First-principles data

## CsH₇Li₄Mg (space group P6₃mc)
DFT (r2SCAN) results
formation energy: -0.37 eV/atom

## Bi₂Mn₂O₃S₂ (space group I-4m2)
r2SCAN+rVV10 results
formation energy: -1.29 eV/atom

## Ta5VBi2 (space group I4/mcm)
r2SCAN+rVV10 results
formation energy: 0.30 eV/atom

## Zn2MnSnO6 (space group P1)
r2SCAN+U+rVV10 results
formation energy: -1.82 eV/atom